1. SrPtO₃ (#63): hybrid DFT (HSE06) calculated minimum vertical band gap 2.900 eV, isotropic shear modulus μ (Hill approximation) 81.27 GPa, polycrystalline Young's modulus (Hill) 209.5 GPa, ν (Hill average) 0.289, vL (polycrystal) 5.542 km/s, speed of sound (shear waves, polycrystal) 3.020 km/s